Calculated properties

[PET-MAD-S 1.6 (machine-learned potential)] As2Ru2Sr in I4/mmm, tetragonal: volume = 20.0 Å³/atom
[SevenNet-l3i5 (machine-learned potential)] AlB2Sb3 in Imm2, orthorhombic: volume = 21.9 Å³/atom